Formula, Space group, Case, Theory, Remark, Result
Sr4TiCoO8, Cmmm, "neutral O interstitial, 28-atom cell", HSE06, doubtful, net spin moment of the cell 2 μB
Ba2WO5, Pnma, "Li substituting for W, 1 in 4", GGA-PBEsol, -, net spin moment of the cell 1 μB; largest spin moment on one atom 0.269 μB
In3NP2, No. 119, "indium-site iron (Fe_In) (next to 2 N and 2 P), sublattice concentration 1/15", r²SCAN+rVV10, -, net spin moment of the cell 5 μB; largest spin moment on one atom 3.567 μB
cubic STO, No. 221, "titanium-site molybdenum (Mo_Ti), sublattice concentration 1/8", PBEsol+SOC, "doubtful: the moment doesn't fit the electron count, so bands are partly filled on this k-mesh", "net spin moment of the cell 1.323 μB; largest spin moment on one atom 0.680 μB; largest orbital moment on one atom, in size 0.053 μB"
chromium(III) iodide, No. 162, "neutral iodine vacancy (V_I), supercell size: 24 atoms", rVV10, -, net spin moment of the cell 19 μB; largest spin moment on one atom 3.343 μB
LuTaO4, C2/m, "N substituting for O (next to 1 Lu and 2 Ta), 1 in 24", GGA-PBEsol, -, net spin moment of the cell 1 μB; largest spin moment on one atom 0.561 μB
KGeCl3, P-1, "neutral Cl vacancy (4-fold site), 30-atom cell", r²SCAN, -, net spin moment of the cell 1 μB; largest spin moment on one atom 0.223 μB
RuGaF6, No. 148, "neutral native fluorine interstitial (F_i), supercell size: 32 atoms", GGA-PBEsol, -, net spin moment of the cell 3 μB; largest spin moment on one atom 0.715 μB
rock-salt CaO, Fm-3m, "Si substituting for O, 1 in 16", r²SCAN, -, net spin moment of the cell 2 μB
LiSc2NbN4, Fmm2, "neutral Li vacancy, 32-atom cell", r²SCAN+D3(BJ)-ATM, "doubtful: the moment doesn't fit the electron count, so bands are partly filled on this k-mesh", net spin moment of the cell 0.625 μB; largest spin moment on one atom 0.261 μB
ordered CaSe0.5Te0.5, No. 123, "selenium-site arsenic (As_Se), 10% As doping", r²SCAN+D3(BJ)-ATM, -, net spin moment of the cell 1 μB
K4BaU3O12, No. 229, "oxygen-site fluorine (F_O) (next to 2 U), sublattice concentration 1/24", LDA+U, -, net spin moment of the cell 1 μB; largest spin moment on one atom 0.395 μB